Computed values

When Ni3Ir2B2 (C2/m) is calculated with r2SCAN meta-GGA, the V_zz at the Ir nucleus is 8.02 ×10²¹ V/m², the EFG asymmetry parameter η at the Ir site is 0.60, the size of the Ir NMR quadrupolar coupling C_Q is 158 MHz and the highest nuclear quadrupole resonance frequency of iridium is 83.7 MHz.

When Mn4Pd5Au (C2/m) is calculated with r2SCAN meta-GGA, the V_zz at the Au nucleus is 12.6 ×10²¹ V/m², the EFG asymmetry parameter η at the Au site is 0.91, the size of the Au NMR quadrupolar coupling C_Q is 166 MHz and the highest nuclear quadrupole resonance frequency of gold is 93.8 MHz.

We ran r2SCAN meta-GGA on K3Ir2H9 (P6_3/mmc) and found that its V_zz at the Ir nucleus is -21.8 ×10²¹ V/m², its EFG asymmetry parameter η at the Ir site is 0.00, its size of the Ir NMR quadrupolar coupling C_Q is 431 MHz and its highest nuclear quadrupole resonance frequency of iridium is 215 MHz.

We ran r2SCAN meta-GGA on CoRuIr2 (I4/mmm) and found that its V_zz at the Ir nucleus is 3.39 ×10²¹ V/m², its EFG asymmetry parameter η at the Ir site is 0.00, its size of the Ir NMR quadrupolar coupling C_Q is 66.9 MHz and its highest nuclear quadrupole resonance frequency of iridium is 33.5 MHz.

When YIrP (P2_13) is calculated with r2SCAN meta-GGA, the V_zz at the P nucleus is -0.07 ×10²¹ V/m².

When Y4Ir2InGe4 (C2/m) is calculated with r2SCAN meta-GGA, the V_zz at the Ir nucleus is 12.1 ×10²¹ V/m², the EFG asymmetry parameter η at the Ir site is 0.77, the size of the Ir NMR quadrupolar coupling C_Q is 239 MHz and the highest nuclear quadrupole resonance frequency of iridium is 131 MHz.

When LiIrTl2H6 (P-3m1) is calculated with r2SCAN meta-GGA, the V_zz at the Ir nucleus is -8.29 ×10²¹ V/m² and the EFG asymmetry parameter η at the Ir site is 0.00.

When Sr8MgAu2 (C2/m) is calculated with r2SCAN meta-GGA, the V_zz at the Au nucleus is -6.74 ×10²¹ V/m² and the EFG asymmetry parameter η at the Au site is 0.46.